We ran DFT-r2SCAN on Cl6Cs2PbSr in Fm-3m and found that its r2SCAN gap without the coupling is 4.77 eV.

We ran DFT-r2SCAN on F6Fr2Ir in I4/mmm and found that its energy above hull is 0.0 meV/atom, its density is 6.34 g/cm³ and its formation energy with spin-orbit coupling is -2.427 eV/atom.

We ran DFT-r2SCAN on C2InTi4 in R-3m and found that its mean Bader charge (Ti) is 1.27 e, its mean Bader charge (In) is -0.84 e and its mean Bader charge (C) is -2.11 e.

We ran DFT-r2SCAN on CoIrMg2P2 in Ibam and found that its formation energy is -0.56 eV per atom.

When As2Cs2PtS6 in P-3 is calculated with DFT-HSE06, the calculated band gap is 1.57 eV.

We ran DFT-r2SCAN on Y3NiSn5 in P-62m and found that its mean Bader basin volume (Y) is 17.5 Å³, its mean Bader basin volume (Ni) is 16.7 Å³ and its mean Bader basin volume (Sn) is 30.1 Å³.

We ran DFT-r2SCAN on body-centered cubic Mg and found that its mean Bader basin volume (Mg) is 22.5 Å³.

We ran r2SCAN+rVV10 on AlSe in P63mc and found that its volume is 25.0 Å³ per atom.

When Fe3Li3NiO8 in R-3m is calculated with r2SCAN+U shifted to the HSE06 gap, the refractive index at 589 nm (across c) is 2.47 and the refractive index at 589 nm (along c) is 2.17.

When BaMg2IrGa in P4/mmm is calculated with DFT-r2SCAN, the bulk modulus is 62 GPa.

When Fe4Si4YZr in P4/mmm is calculated with DFT-r2SCAN, the net magnetic moment is 1.01 μB per atom.

When F5FrNiOTi in Imma is calculated with r2SCAN+U, the field gradient Vzz (Ti) is -11.4 ×10²¹ V/m², the field gradient's asymmetry (Ti) is 0.00, the quadrupole coupling size (Ti) is 68.2 MHz, the highest NQR line (Ti) is 14.6 MHz, the field gradient Vzz (O) is 0.171 ×10²¹ V/m² and the field gradient's asymmetry (O) is 0.12.

We ran DFT-HSE06 on Ag6(TeO6)(O2) in R-3 and found that its sizes of the largest moments within atomic spheres (O) is 0.41 μB.

When HfTiGa2 in I41md is calculated with DFT-r2SCAN, the mean Bader basin volume (Hf) is 15.8 Å³, the mean Bader basin volume (Ti) is 12.4 Å³ and the mean Bader basin volume (Ga) is 20.9 Å³.

We ran DFT-r2SCAN on AgCaSnSr in F-43m and found that its electrons per atom (filled shells, Ag 4d) is 9.9, its band centre from the Fermi level (filled shells, Ag 4d) is -4.56 eV, its electrons per atom (filled shells, Sn 5s) is 1.7, its band centre from the Fermi level (filled shells, Sn 5s) is -6.89 eV, its electrons per atom (filled shells, Sn 5p) is 4.1 and its band centre from the Fermi level (filled shells, Sn 5p) is -1.29 eV.

When BiK3S3 in P213 is calculated with r2SCAN+rVV10, the gap slope with pressure is -8.4 meV/GPa, the calculated gap slope with log volume is 0.16 eV, the calculated least direct gap slope with log volume is 0.15 eV and the hydrostatic bulk modulus is 19.1 GPa.